Relaxed structures from a DFT study of the Ta-terminated rock-salt TaN(111) / fcc Ir(111) junction

They can include metastable forms and reference structures, such as a clean host or a free molecule. Learned potentials proposed many of the starting structures, and made any amorphous part.

The stack (Ir20N12Ta12), relaxed in r2SCAN under constraints:
44
Lattice="5.4111 0 0 -2.7056 4.6861 0 0 0 34" pbc="T T F"
N 1.804 0 6.5
N -0.902 1.562 6.5
N 1.804 3.124 6.5
Ta 3.607 0 7.76
Ta 0.902 1.562 7.76
Ta -1.804 3.124 7.76
N 0 0 9.021
N 2.706 1.562 9.021
N 0 3.124 9.021
Ta 1.804 0 10.281
Ta -0.902 1.562 10.281
Ta 1.804 3.124 10.281
N 3.607 0 11.542
N 0.902 1.562 11.542
N -1.804 3.124 11.542
Ta 0 0 12.802
Ta 2.706 1.562 12.802
Ta 0 3.124 12.802
N -0.903 4.685 13.963
N -0.895 1.559 14.124
N 1.807 3.129 14.132
Ta 3.543 0.004 15.322
Ta 0.938 1.508 15.319
Ta -1.766 3.172 15.318
Ir -0.905 4.681 17.468
Ir 3.109 2.272 17.561
Ir 0.418 2.415 17.565
Ir 1.881 4.677 17.569
Ir 3.174 0.746 19.835
Ir 0.47 0.815 19.835
Ir -0.942 3.126 19.837
Ir 1.803 3.125 19.832
Ir 1.814 1.562 22.057
Ir 4.508 1.561 22.054
Ir 0.446 3.895 22.057
Ir 3.15 3.914 22.057
Ir 1.804 0 24.257
Ir 4.51 0 24.257
Ir 0.451 2.343 24.257
Ir 3.157 2.343 24.257
Ir 0.451 0.781 26.483
Ir 3.157 0.781 26.483
Ir -0.901 3.124 26.483
Ir 1.804 3.124 26.483

The stack (Ir20N12Ta12), relaxed in r2SCAN under constraints:
44
Lattice="5.4111 0 0 -2.7056 4.6861 0 0 0 34" pbc="T T F"
N 1.804 0 6.5
N -0.902 1.562 6.5
N 1.804 3.124 6.5
Ta 3.607 0 7.76
Ta 0.902 1.562 7.76
Ta -1.804 3.124 7.76
N 0 0 9.021
N 2.706 1.562 9.021
N 0 3.124 9.021
Ta 1.804 0 10.281
Ta -0.902 1.562 10.281
Ta 1.804 3.124 10.281
N 3.607 0 11.542
N 0.902 1.562 11.542
N -1.804 3.124 11.542
Ta 0 0 12.802
Ta 2.706 1.562 12.802
Ta 0 3.124 12.802
N 4.508 1.56 13.963
N 1.81 3.124 14.132
N -0.901 4.685 14.125
Ta 3.635 0.052 15.319
Ta 0.839 1.56 15.318
Ta -1.767 3.067 15.322
Ir 4.499 1.553 17.468
Ir 1.874 1.561 17.571
Ir 0.409 3.824 17.56
Ir 3.102 3.966 17.566
Ir 3.169 0.74 19.836
Ir 0.461 0.809 19.837
Ir -0.95 3.116 19.835
Ir 1.795 3.118 19.833
Ir 0.438 2.346 22.058
Ir 3.143 2.326 22.057
Ir -0.91 4.68 22.054
Ir 1.806 4.678 22.058
Ir 1.795 1.552 24.258
Ir 4.501 1.552 24.258
Ir 0.442 3.896 24.258
Ir 3.148 3.896 24.258
Ir 0.442 0.771 26.484
Ir 3.148 0.771 26.484
Ir -0.91 3.115 26.484
Ir 1.795 3.115 26.484

The stack (Ir20N12Ta12), relaxed in r2SCAN under constraints:
44
Lattice="5.4111 0 0 -2.7056 4.6861 0 0 0 34" pbc="T T F"
N 1.804 0 6.5
N -0.902 1.562 6.5
N 1.804 3.124 6.5
Ta 3.607 0 7.76
Ta 0.902 1.562 7.76
Ta -1.804 3.124 7.76
N 0 0 9.021
N 2.706 1.562 9.021
N 0 3.124 9.021
Ta 1.804 0 10.281
Ta -0.902 1.562 10.281
Ta 1.804 3.124 10.281
N 3.607 0 11.542
N 0.902 1.562 11.542
N -1.804 3.124 11.542
Ta 0 0 12.802
Ta 2.706 1.562 12.802
Ta 0 3.124 12.802
N 1.802 3.123 13.965
N -0.902 1.566 14.124
N -0.893 4.684 14.133
Ta 0.931 1.609 15.323
Ta 3.546 3.126 15.326
Ta 0.941 4.635 15.329
Ir 1.792 3.119 17.456
Ir 0.407 0.705 17.557
Ir 3.104 0.844 17.56
Ir -0.835 3.124 17.569
Ir 0.473 2.301 19.848
Ir 3.164 2.386 19.849
Ir -0.91 4.684 19.841
Ir 1.745 4.677 19.848
Ir 0.437 0.77 22.073
Ir 3.141 0.785 22.073
Ir -0.905 3.121 22.073
Ir 1.793 3.123 22.074
Ir 1.791 1.56 24.268
Ir 4.497 1.56 24.268
Ir 0.439 3.903 24.268
Ir 3.144 3.903 24.268
Ir 0.439 2.341 26.494
Ir 3.144 2.341 26.494
Ir -0.914 4.684 26.494
Ir 1.791 4.684 26.494
